First-principles data

polar orthorhombic (Pca21) Hf0.5Zr0.5O2 with Sr on 3.12% of the cation sites and compensating vacancies on 1.56% of the O sites, (111) film, biaxial strain ε = -1%, one quasi-random cation arrangement in a Zr16Hf15SrO63 cell by r2SCAN+rVV10 → average Bader charge of O -1.35 e